Compound & Symmetry & System & Theory & Density of states N(E) averaged over approximately E$_{F}$ ± 0.2 eV [states/eV per atom] \\
\hline
orthorhombic Hf$_{3}$N$_{2}$Zr & No. 38 & at 15 GPa & PBEsol & 0.424 \\